Calculated properties

1. strontium copper manganese selenide SrCuMnSe3 in Cmcm, No. 63, (110) surface plane, d_slab = 7.5 Å: r2SCAN density of states within about 0.2 eV of the Fermi energy 0.316 states/eV per atom, spin polarization near the Fermi level 98.23 %, maximum atom-resolved spin moment 4.157 μ_B
2. Sc5Co intermetallic in C2/m, No. 12, (100) surface plane, d_slab = 20.3 Å: WC work function Φ 2.32 eV